1. NiPdGaAl [F-43m]: HSE12s theoretical band gap 0.0 eV
2. NaBeAs [P4/nmm]: WC theoretical band gap 1.3 eV
3. Sn4Ge2Si3C3 [P1]: optB86b-vdW theoretical band gap 0.0 eV
4. ScHfTaO6 [P4_2nm], +4.5% [100] uniaxial strain, lateral dimensions fixed: evGW0@r2SCAN theoretical band gap 5.3 eV
5. Pt2CoAl3 [P4/mmm], +0.75% [110] uniaxial strain: DFT (LDA) theoretical band gap 0.0 eV
6. CuAlSe2 [P4_2/m]: DFT-PBEsol theoretical band gap 2.2 eV [measured: CuAlSe2 (chalcopyrite, I-42d): band gap = 2.7 eV (298 K)]
7. AlB2 [P6/mmm]: HSEsol theoretical band gap 0.0 eV
8. ordered Ge0.7Si0.3 [R3m]: HISS theoretical band gap 1.2 eV
9. Ta2Co [I4/mcm], -1% isotropic strain within the (001) plane: DFT-HSE06 theoretical band gap 0.0 eV [measured: unstrained Ta2Co (C16, I4/mcm): band gap = 0 eV (a metal, no gap)]
10. LiY2Ag [P4/mmm]: LDA+SOC theoretical band gap 0.0 eV
11. FeAlO4 [P2_1/c], in the unit cell of RuAlO4: HSE12s theoretical band gap 0.0 eV
12. α-PbO2-type GeO2 [Pbcn], strained +1.5% in shear between [010] and [100]: r2SCAN+D3(BJ)-ATM theoretical band gap 2.9 eV [measured: unstrained GeO2 (rutile, P42/mnm): band gap = 4.68 eV]
13. CaMgIn [P4/nmm], at 4 GPa: DFT-HSE06 theoretical band gap 0.0 eV
14. Ti3CoIr2Al6 [Cmmm], at 20 GPa: SCAN theoretical band gap 0.0 eV
15. Ne [Pm-3n]: HSE06+D3 theoretical band gap 14.4 eV [measured: Ne (solid, Fm-3m): band gap = 21.4 eV (between occupied and unoccupied single-particle bands)]
16. Rb2HgSiSe4 [I-42m]: HISS theoretical band gap 3.2 eV